Computed values

Compound  Symmetry  Case  Functional  Remark  Result
tetragonal Nb3Si2  P4/mbm, no. 127  Pb_{Nb} (6-fold site), substituted fraction x = 1/18  r²SCAN  -  electronic density of states near the Fermi level (within about 0.4 eV) 0.517 states/eV per atom
ScMo3Fe8  P3m1  neutral Mo vacancy (next to 12 Fe, 3 Mo and 1 Sc), 36-atom cell  r2SCAN+rVV10  doubtful  electronic density of states near the Fermi level (within about 0.4 eV) 0.828 states/eV per atom; degree of spin polarisation around EF 13.46 %; total magnetic moment per cell 53.26 Bohr magnetons; largest on-site spin moment 2.665 Bohr magnetons
monoclinic AlAu4Ag4  Cm, no. 8  -  PBEsol  -  electronic density of states near the Fermi level (within about 0.4 eV) 0.297 states/eV per atom
Zr3AlC2 MAX phase  P63/mmc  Cd substituting for Zr (6-fold site), 1 in 18  r²SCAN  -  electronic density of states near the Fermi level (within about 0.4 eV) 0.294 states/eV per atom
trigonal ordered TaW0.5Mo0.5C2  P3m1, no. 156  neutral Ta_{W}, 32-atom supercell  LDA  -  electronic density of states near the Fermi level (within about 0.4 eV) 0.540 states/eV per atom
orthorhombic Ta2Hf2C3N  Pmmm, no. 47  neutral Ta_{Hf} (next to 4 C and 2 N), 32-atom supercell  r²SCAN  -  electronic density of states near the Fermi level (within about 0.4 eV) 0.245 states/eV per atom
orthorhombic MnHf3N  Cmcm, no. 63  neutral V_{Hf} (site 1 of 2), 30-atom supercell  r2SCAN+rVV10  doubtful: the cells may be in different spin or electronic states, so their differences needn't come from the stated change  electronic density of states near the Fermi level (within about 0.4 eV) 0.704 states/eV per atom
Zr3TiSb2As2  P3m1  Hf substituting for Zr (site 2 of 3), 1 in 12  MS-PBEl  -  electronic density of states near the Fermi level (within about 0.4 eV) 0.345 states/eV per atom
cubic InBa3O  Pm-3m, no. 221  N_{O}, 25% N-doped  r²SCAN  -  electronic density of states near the Fermi level (within about 0.4 eV) 0.767 states/eV per atom
cubic In2Sc6O  Fm-3m, no. 225  neutral In_{i}, 36-atom supercell  BEEF-vdW  -  electronic density of states near the Fermi level (within about 0.4 eV) 1.047 states/eV per atom
tetragonal Cu2Ta3  I4/mmm, no. 139  W_{Ta} (14-fold site), 6.67% W-doped  HSE06  -  electronic density of states near the Fermi level (within about 0.4 eV) 0.408 states/eV per atom
rhombohedral VTi2Hf2N5  R-3m, no. 166  -  BEEF-vdW  -  electronic density of states near the Fermi level (within about 0.4 eV) 0.493 states/eV per atom
monoclinic TaZrHf2S8  P2/m, no. 10  Nb_{Hf} (site 1 of 2), substituted fraction x = 1/4  rVV10  -  electronic density of states near the Fermi level (within about 0.4 eV) 0.390 states/eV per atom
rhombohedral MoTa4S10  R3m, no. 160  vanadium substituting for Ta (site 4 of 4), 25% V-doped  r2SCAN+D3(BJ)  -  electronic density of states near the Fermi level (within about 0.4 eV) 0.344 states/eV per atom; degree of spin polarisation around EF -22.30 %; total magnetic moment per cell 2.81 Bohr magnetons; largest on-site spin moment 1.049 Bohr magnetons
MnRh2In  P4/mmm  neutral Mn-on-In antisite, under -1% of biaxial strain in the (001) plane, 32-atom cell  PBEsol  -  electronic density of states near the Fermi level (within about 0.4 eV) 0.662 states/eV per atom; degree of spin polarisation around EF 65.21 %; total magnetic moment per cell 37.79 Bohr magnetons; largest on-site spin moment 3.795 Bohr magnetons
cubic BiIrSc  F-43m, no. 216  -  r²SCAN  -  electronic density of states near the Fermi level (within about 0.4 eV) 0.768 states/eV per atom
monoclinic FeZrScGe2  C2/m, no. 12  -  r²SCAN  -  electronic density of states near the Fermi level (within about 0.4 eV) 0.663 states/eV per atom
tetragonal Bi5InCa2  I4/mmm, no. 139  neutral Ca_{In}, 32-atom supercell  HSE06  -  electronic density of states near the Fermi level (within about 0.4 eV) 0.448 states/eV per atom
cubic InCu4Dy  F-43m, no. 216  Zn_{In}, substituted fraction x = 1/4  HSE06  -  electronic density of states near the Fermi level (within about 0.4 eV) 0.232 states/eV per atom; degree of spin polarisation around EF -5.47 %; total magnetic moment per cell 20.24 Bohr magnetons; largest on-site spin moment 5.038 Bohr magnetons
tetragonal Ga4In3ZnBa2  P-4m2, no. 115  -  HSE06  -  electronic density of states near the Fermi level (within about 0.4 eV) 0.278 states/eV per atom
CaRh6As4  P-6m2  P substituting for As (9-fold site), 1 in 12  r²SCAN  -  electronic density of states near the Fermi level (within about 0.4 eV) 0.447 states/eV per atom
IrNi3CuAl5  P4mm  -  r²SCAN  -  electronic density of states near the Fermi level (within about 0.4 eV) 0.319 states/eV per atom
trigonal AlNbZrC  P-3m1, no. 164  Si_{Al}, substituted fraction x = 1/8  TM  -  electronic density of states near the Fermi level (within about 0.4 eV) 0.377 states/eV per atom
Ti4Si2CdSb5  Cm  far pair  r²SCAN  -  electronic density of states near the Fermi level (within about 0.4 eV) 0.541 states/eV per atom